DFT results

Calculations on Al₃GaP₂Sb₂ (Pm) with SCAN (remark: doubtful: it includes the strain energy of another functional's geometry) yield a Ga₂PSb–Al₂PSb mixing energy (Pmn21 endmembers as reference) of 19.37 meV/atom.

Calculations on AlGaPSb (Pm) with hybrid DFT (HSE06) (remark: doubtful: it includes the strain energy of another functional's geometry) yield a Ga₂PSb–Al₂PSb mixing energy (Pmn21 endmembers as reference) of 1.920 meV/atom.